When Cr substituting for Mn in TaNbMoMn (P4mm) (1 in 8) is calculated with HSE06 hybrid DFT (remark: doubtful: it includes the strain energy of another functional's geometry), the substitution energy is -0.10 eV.

We ran DFT (PBEsol) on Zn at the Sn position (Zn_Sn) (site 1 of 2) in Au4Ag5InSn2 (P3m1) (1/8 substitution) and found that its substitution energy is -0.56 eV.

We ran HSE06 hybrid DFT on Ge at the B position (Ge_B) in SrYBS4 (P21/m) (1/4 substitution) and found that its substitution energy is 2.32 eV.

We ran HSE06 hybrid DFT on Ta at the Mo position (Ta_Mo) in SnMoO4 (I41md) (1/4 substitution) (remark: not the ground state; doubtful: it includes the strain energy of another functional's geometry) and found that its substitution energy is -3.22 eV.

When N at the C position (N_C) (site 1 of 2) in ZrTi5C6 (C2/m) (1/18 substitution) is calculated with WC (remark: doubtful: it includes the strain energy of another functional's geometry), the substitution energy is -2.67 eV.

We ran r2SCAN meta-GGA on Te substituting for Se (site 1 of 2) in Y5PtSe4 (Fmmm) (1 in 12) and found that its substitution energy is 1.32 eV.

When Ba at the Sr position (Ba_Sr) (9-fold site) in Sr4Nb3O10 (I4/mmm) (1/8 substitution) is calculated with PET-OMAD-S (machine-learned potential), the substitution energy is 0.30 eV.

We ran DFT (PBEsol) on In substituting for Au in Y5Rh2Au (Fmmm) (1 in 4) and found that its substitution energy is 0.61 eV.

We ran r2SCAN meta-GGA on Se at the As position (Se_As) (site 1 of 3) in B6PAs3Sb2 (P3m1) (1/12 substitution) and found that its substitution energy is 1.77 eV.

When In substituting for B in BaBiBS4 (P-1) (1 in 6) is calculated with HSE06 hybrid DFT, the substitution energy is 1.07 eV.

When Bi at the Mg position (Bi_Mg) (site 1 of 3) in ordered Mg0.375Cd0.125Zn0.5S (P3m1) (1/9 substitution) is calculated with SOGGA (remark: doubtful: it includes the strain energy of another functional's geometry), the substitution energy is 3.78 eV.

When vanadium at the Cd position (site 4 of 4) in ordered Cd0.8Hg0.2Se0.2Te0.8 (Cm) (1/12 substitution) is calculated with DFT-LDA (remark: doubtful: it includes the strain energy of another functional's geometry), the substitution energy is 1.59 eV.

When Mg at the Sn position (Mg_Sn) in pyrite-type tin dioxide (Pa-3) (1/16 substitution) is calculated with r2SCAN+rVV10, the substitution energy is 2.19 eV.

We ran optB88-vdW on Mo at the Ta position (Mo_Ta) (site 3 of 3) in VTaC2 (P3) (1/9 substitution) (remark: doubtful: it includes the strain energy of another functional's geometry) and found that its substitution energy is 0.53 eV.

When Pt substituting for Pd in VPd2Ag (P4/mmm) (1 in 16) is calculated with rVV10 (remark: doubtful: it includes the strain energy of another functional's geometry), the substitution energy is -0.42 eV.

When Ca at the Sn position (Ca_Sn) in L12 Pd3Sn (1/8 substitution) is calculated with SCAN+rVV10 (remark: doubtful: it includes the strain energy of another functional's geometry), the substitution energy is -0.02 eV.

When In at the Si position (In_Si) in Hf4SiN2 (Cmcm) (1/4 substitution) is calculated with r2SCAN meta-GGA, the substitution energy is 1.95 eV.

We ran PET-OMat-S (machine-learned potential) on Fe substituting for Rh in V7Rh (Im-3m) (1 in 4) and found that its substitution energy is 0.66 eV.

When Sb substituting for Se (site 4 of 4) in TaW3S4Se4 (Cm) (1 in 8) is calculated with SCAN+rVV10 (remark: doubtful: it includes the strain energy of another functional's geometry), the substitution energy is 2.10 eV.

We ran BLYP on W substituting for Mo (next to 1 Mo and 7 Ta) in Ta4Mo3 (R3m) (1 in 12) (remark: doubtful: it includes the strain energy of another functional's geometry) and found that its substitution energy is 0.14 eV.

We ran r2SCAN+D3(BJ) on Ta at the Nb position (Ta_Nb) in NbWMoS6 (P3m1) (1/4 substitution) (remark: doubtful: the cells may differ in a second way, such as a distortion that only some of them made, so their differences needn't come from the stated change) and found that its substitution energy is -0.05 eV.

We ran DFT (PBEsol) on N at the O position (N_O) (next to 4 Cu) in Ag2Cu2O3 (Fddd) (1/12 substitution) and found that its substitution energy is 2.44 eV.

When Cd at the In position (Cd_In) in Zr6PdIn (Pm-3) (1/4 substitution) is calculated with r2SCAN+SOC, the substitution energy is 0.83 eV.

When Sb at the Te position (Sb_Te) (site 2 of 4) in HgZn5Te6 (R3) (1/12 substitution) is calculated with vdW-DF-cx (remark: doubtful: it includes the strain energy of another functional's geometry), the substitution energy is 1.31 eV.